When the ligand transfer F* + SiHCl(CH3)2 → Cl* + SiHF(CH3)2, which hands Cl to a top Si atom (originally bonded to 3 O and 1 F) on SiO₂(101) (α-cristobalite) with 4.9 F nm⁻² (1.63 nm² cell) is calculated with rev-vdW-DF2//r2SCAN+rVV10 (remark: r2SCAN+rVV10 missed its lab check on barriers), the activation energy E_a, referenced to the adsorbed state is 1.78 eV, the E_TS − E_separated reactants is 1.44 eV, the reverse activation energy from the adsorbed products is 1.54 eV and the largest cumulative energy rise from any state to a later one on the reaction and desorption pathway is 1.78 eV. We ran ωB97M-V//r2SCAN+rVV10 on the etch step (*Si)2(*SiH)SiH + HF(g) + HF(g) → (*Si)2(*SiH)SiF + HF(g) + H2(g) (HF replacing H, with a second HF as the proton's relay) on Si(100)-(2×1) surface with every surface dimer terminated by one H per atom (1.18 nm² cell) (remark: r2SCAN+rVV10 missed its lab check on barriers) and found that its activation energy E_a, referenced to the adsorbed state is 1.45 eV, its E_TS − E_separated reactants is 0.95 eV and its reverse activation energy from the adsorbed products is 2.32 eV.